Calculated properties

r2SCAN gives InPd3Sb2 (Cmcm) a per-atom electron population of the occupied Pd(4d) states of 9.3, a palladium 4d band centre (filled states only, Fermi level at zero) of -3.46 eV, a per-atom electron population of the occupied In(5s) states of 1.3, an indium 5s band centre (filled states only, Fermi level at zero) of -5.62 eV, a per-atom electron population of the occupied In(5p) states of 1.8 and an indium 5p band centre (filled states only, Fermi level at zero) of -3.24 eV. r2SCAN gives Ba3Pu2MoO9 (P2/m) a net spin moment of 0.67 Bohr magnetons per atom.